r²SCAN+rVV10 predicts that the NbN/Al0.67Sc0.33N/NbN stack in short circuit ((0001)-oriented wurtzite film, N-terminated (111) electrodes) (ferroelectric: 8 cation layers, single domain, ordering: zigzag minority-cation chains, electrodes: rock-salt NbN strained to the ferroelectric, interfaces: abrupt) (remark: this method missed its lab check; the electrode is strained by up to 5.0%; an electrode reconstructed; includes any change in the interface's bonding) has a change in the electron barrier on polarization switching (pointing away from the electrode minus toward it) of 0.11 eV, a change in the electron barrier on polarization switching (pointing away from the electrode minus toward it, scaled to a thick film) of 0.11 eV and an effective screening length of 0.004 Å.

PBEsol on r²SCAN+rVV10 geometries predicts that a shorted MIM structure with TiC(001) plates and a (001)-oriented P4mm BaTiO3 insulator (16 cation planes thick, ending in TiO2 below and BaO above, rock-salt TiC strained to fit the film, abrupt single-domain model, at the bottom electrode) (remark: the same calculation in r2SCAN+rVV10 missed its lab check; the electrode is strained by up to 8.2%; a band edge may be pinned at the Fermi level; sensitive to the k-mesh; carriers spilled into the film in r2SCAN+rVV10, so barriers and fields reflect a pinned band edge, not the interface; includes any change in the interface's bonding) has a change in the electron barrier on polarization switching (pointing away from the electrode minus toward it) of 0.80 eV.

spin-polarized r²SCAN+rVV10 on geometries relaxed without spin predicts that a shorted capacitor of tetragonal (P4mm) KNbO3 (001) between LaO-ended LaNiO3(001) electrodes (17 cation planes thick, ending in NbO2, cubic perovskite LaNiO3 strained to fit the film, abrupt single-domain model) (remark: the same calculation in r2SCAN+rVV10 missed its lab check; sensitive to the k-mesh; carriers spilled into the film in r2SCAN+rVV10, so barriers and fields reflect a pinned band edge, not the interface; rough, as the potential in the film isn't linear; includes any change in the interface's bonding) has a change in the electron barrier on polarization switching (pointing away from the electrode minus toward it) of 0.02 eV.

r²SCAN+rVV10 gives a shorted capacitor of tetragonal (P4mm) KNbO3 (001) between Ir-ended IrAl(001) electrodes (17 cation planes thick, ending in KO, CsCl-type IrAl strained to fit the film, abrupt single-domain model) (remark: this method missed its lab check; the electrode is strained by up to 6.1%; sensitive to the k-mesh; carriers spilled into the film in r2SCAN+rVV10, so barriers and fields reflect a pinned band edge, not the interface; includes any change in the interface's bonding) a change in the electron barrier on polarization switching (pointing away from the electrode minus toward it) of 0.80 eV, a change in the electron barrier on polarization switching (pointing away from the electrode minus toward it, scaled to a thick film) of 1.14 eV and an effective screening length of 0.133 Å.

PBEsol with a finer k-mesh on r²SCAN+rVV10 geometries predicts that a shorted capacitor of polar (Pca21) ZrO2 (001) between V-ended VN(111) electrodes (8 cation planes thick, rock-salt VN strained to fit the film, abrupt single-domain model, polarization counted from cubic fluorite) (remark: the same calculation in r2SCAN+rVV10 missed its lab check; the electrode is strained by up to 5.0%; includes any change in the interface's bonding) has a change in the electron barrier on polarization switching (pointing away from the electrode minus toward it) of -0.20 eV.

PBEsol on r²SCAN+rVV10 geometries gives a shorted capacitor of wurtzite Al0.67Sc0.33N (0001) between Ti-ended TiN(111) electrodes (12 cation planes thick, ordered alloy with zigzag chains of the rarer cation, rock-salt TiN strained to fit the film, abrupt single-domain model) (remark: the same calculation in r2SCAN+rVV10 missed its lab check; the electrode is strained by up to 5.6%; includes any change in the interface's bonding) a change in the electron barrier on polarization switching (pointing away from the electrode minus toward it) of -0.95 eV.

PBEsol on r²SCAN+rVV10 geometries gives a shorted metal-ferroelectric-metal structure of Pca2_1 Hf0.5Zr0.5O2(111) with Ru(0001) as top and bottom electrodes (6 cation planes thick, ordered alloy, hcp Ru strained to fit the film, abrupt single-domain model, polarization counted from cubic fluorite, with 1/4 O added for each outermost cation at its top interface, at the top electrode) (remark: the same calculation in r2SCAN+rVV10 missed its lab check; includes any change in the interface's bonding) a change in the electron barrier on polarization switching (pointing away from the electrode minus toward it) of -0.06 eV.

LDA on r²SCAN+rVV10 geometries gives a metal-ferroelectric-metal stack of (001)-oriented P4mm BaTiO3 and Ag(001) electrodes at zero bias (17 cation planes thick, ending in BaO, fcc Ag strained to fit the film, abrupt single-domain model) (remark: the same calculation in r2SCAN+rVV10 missed its lab check; sensitive to the k-mesh; includes any change in the interface's bonding) a change in the electron barrier on polarization switching (pointing away from the electrode minus toward it) of 0.72 eV.

spin-polarized r²SCAN+rVV10 on geometries relaxed without spin gives a shorted capacitor of wurtzite Al0.67Sc0.33N (0001) between Pt(111) electrodes (8 cation planes thick, ordered alloy with zigzag chains of the rarer cation, fcc Pt strained to fit the film, abrupt single-domain model, with Al in place of all the outermost cations at its top interface, at the bottom electrode) (remark: the same calculation in r2SCAN+rVV10 missed its lab check; includes any change in the interface's bonding) a change in the electron barrier on polarization switching (pointing away from the electrode minus toward it) of -0.44 eV.

PBEsol on r²SCAN+rVV10 geometries predicts that a shorted metal-ferroelectric-metal structure of Pca2_1 Hf0.5Zr0.5O2(001) with Ti-terminated TiN(111) as top and bottom electrodes (8 cation planes thick, ordered alloy, rock-salt TiN strained to fit the film, abrupt single-domain model, polarization counted from cubic fluorite, with 1/2 O added for each outermost cation at its top interface, at the bottom electrode) (remark: the same calculation in r2SCAN+rVV10 missed its lab check; includes any change in the interface's bonding) has a change in the electron barrier on polarization switching (pointing away from the electrode minus toward it) of 0.28 eV.

RPBE on r²SCAN+rVV10 geometries predicts that a shorted capacitor of tetragonal (P4mm) PbZr0.5Ti0.5O3 (001) between SrO-ended SrIrO3(001) electrodes (17 cation planes thick, ending in (Zr,Ti)O2, ordered alloy, cubic perovskite SrIrO3 strained to fit the film, abrupt single-domain model) (remark: the same calculation in r2SCAN+rVV10 missed its lab check; sensitive to spin; a band edge is near the Fermi level in r2SCAN+rVV10, so carriers may spill into the film; includes any change in the interface's bonding) has a change in the electron barrier on polarization switching (pointing away from the electrode minus toward it) of 1.96 eV.

PBEsol with a finer k-mesh on r²SCAN+rVV10 geometries gives a shorted metal-ferroelectric-metal structure of Pca2_1 Hf0.5Zr0.5O2(001) with W(110) as top and bottom electrodes (8 cation planes thick, ordered alloy, bcc W strained to fit the film, abrupt single-domain model, polarization counted from cubic fluorite, with 1/2 O removed for each outermost cation at its top interface, at the bottom electrode) (remark: the same calculation in r2SCAN+rVV10 missed its lab check; includes any change in the interface's bonding) a change in the electron barrier on polarization switching (pointing away from the electrode minus toward it) of -0.33 eV.

PBEsol on r²SCAN+rVV10 geometries gives (0001)-oriented wurtzite Al0.86Sc0.14N between shorted (111)-oriented copper electrodes (sharp-interface monodomain model, 8 cation planes, ordered supercell with zigzag minority-cation chains, Cu (fcc, Fm-3m) strained to the film's in-plane cell) (remark: the same calculation in r2SCAN+rVV10 missed its lab check; includes any change in the interface's bonding) a change in the electron barrier on polarization switching (pointing away from the electrode minus toward it) of 0.11 eV.

RPBE on r²SCAN+rVV10 geometries predicts that a shorted capacitor of tetragonal (P4mm) BaTiO3 (001) between SrO-ended SrRuO3(001) electrodes (17 cation planes thick, ending in TiO2, cubic perovskite SrRuO3 strained to fit the film, abrupt single-domain model, with Hf in place of all the outermost cations at its top interface, at the bottom electrode) (remark: the same calculation in r2SCAN+rVV10 missed its lab check; a band edge may be pinned at the Fermi level; includes any change in the interface's bonding) has a change in the electron barrier on polarization switching (pointing away from the electrode minus toward it) of 0.73 eV.

PBEsol on r²SCAN+rVV10 geometries gives a shorted metal-ferroelectric-metal structure of Pca2_1 HfO2(001) with N-terminated TaN(111) as top and bottom electrodes (8 cation layers thick, TaN (NaCl structure) strained to the film's in-plane lattice, single-domain state, abrupt interfaces, polarization zero at cubic fluorite) (remark: the same calculation in r2SCAN+rVV10 missed its lab check; an electrode reconstructed; includes any change in the interface's bonding) a change in the electron barrier on polarization switching (pointing away from the electrode minus toward it) of -1.41 eV.

PBEsol with a finer k-mesh on r²SCAN+rVV10 geometries predicts that a short-circuited capacitor of tetragonal P4mm PbTiO3(001) with Ru-terminated RuAl(001) electrodes (17 cation-containing layers, PbO facing the electrodes, RuAl of CsCl type strained into registry with the film, atomically abrupt, monodomain) (remark: the same calculation in r2SCAN+rVV10 missed its lab check; the electrode is strained by up to 8.0%; includes any change in the interface's bonding) has a change in the electron barrier on polarization switching (pointing away from the electrode minus toward it) of -0.15 eV.